SCAN+rVV10 predicts that orthorhombic Rb₃TaSe₂Po₂(110) (space group Fmm2, orthorhombic) (12.7 Å film) has a theoretical smallest direct gap of 1.802 eV.
PBEsol predicts that the (010) surface of Y2Se3 (space group C2/c) (6.0 Å film) has a theoretical smallest direct gap of 1.915 eV.
HISS+SOC gives tetragonal Cs₂CuAuBr₆(100) (space group I4/mmm, tetragonal) (15.1 Å film) a theoretical smallest direct gap of 2.013 eV.
HSE12 predicts that a sheet of Pb2Bi2S5 (space group P-3m1) (1 layer) has a theoretical smallest direct gap of 1.562 eV.
HSE06 gives orthorhombic copper(III) oxide(010) (space group Fdd2, orthorhombic) (5.9 Å film) a theoretical smallest direct gap of 1.619 eV.
mTASK predicts that orthorhombic Ag₂SiTe₃(010) (space group Cmc2₁, orthorhombic) (7.6 Å film) has a theoretical smallest direct gap of 1.857 eV.
r²SCAN gives hexagonal lead selenide(11-20) (space group P6₃/mmc, hexagonal) (8.4 Å film) a theoretical smallest direct gap of 1.325 eV. As measured, bulk PbSe (rocksalt, Fm-3m) has a smallest direct gap of 0.29 eV (300 K).
HISS gives the (11-20) surface of MgTi3O6 (space group R-3) (7.7 Å film) a theoretical smallest direct gap of 1.307 eV.